Within vdW-DF, the (100) face of tetragonal La2Ni2In in P4/mbm (3.8 Å film) is found to have an electron work function of 1.67 eV.
The (001) face of rock-salt NbC in Fm-3m (13.4 Å film) was studied in DFT (PBE), where its electron work function equals 3.72 eV. In the lab, NbC (Fm-3m) shows a work function of 3.8 eV.
The (010) face of monoclinic Nb2As3P in Cm (5.0 Å film) was studied in optB86b-vdW, where its electron work function equals 4.52 eV.
Within DFT (PBEsol), the (010) face of orthorhombic RuNiGe2 in Pmn21 (11.2 Å film) is found to have an electron work function of 4.59 eV.
A (001) thin film of YN (about 12 Å thick, with Sc for the outermost Y) was studied in DFT (PBE), where its electron work function equals 4.14 eV.
The (110) face of cubic VPtSi in F-43m (10.3 Å film) was studied in DFT (PBE) (remark: doubtful), where its electron work function equals 4.56 eV.
Within DFT (PBEsol), the (110) face of cubic TiH2 (4.6 Å film) is found to have an electron work function of 3.32 eV.
A free-standing 2D crystal of tetragonal Fe2SSe in P4mm (2 layers) was studied in rev-vdW-DF2 (remark: doubtful), where its electron work function equals 5.00 eV.
The (10-10) face of hexagonal TiC in P63/mmc (6.2 Å film) was studied in vdW-DF-cx, where its electron work function equals 3.45 eV. In the lab, TiC (Fm-3m) shows a work function of 3.4 eV.
Within DFT (LDA), the Al_Ti defect in a sheet of TiS2 (25% Al) is found to have an electron work function of 6.65 eV.
The (110) surface of Fe2PtNi3 in P4/mmm (3.6 Å film) was studied in WC, where its electron work function equals 4.62 eV.
Within PW91, the (100) surface of Ni2Si in Pnma (9.8 Å film) is found to have an electron work function of 4.70 eV. Experimentally, Ni2Si (Pnma) has a work function of 4.94 eV.
Within DFT (PBE), the (100) surface of orthorhombic NiGe in Pnma (10.8 Å film) is found to have an electron work function of 4.62 eV.
Within DFT (PBE), the (100) face of monoclinic Ca6AuMg in C2/m (11.8 Å film) is found to have an electron work function of 2.77 eV.
The (100) face of tetragonal ScAuGe in P4/nmm (7.1 Å film) was studied in DFT (PBEsol), where its electron work function equals 3.77 eV.
Within r2SCAN+rVV10, a free-standing 2D crystal of CdI2-type FeI2 (3 layers) (remark: not the ground state) is found to have an electron work function of 5.01 eV.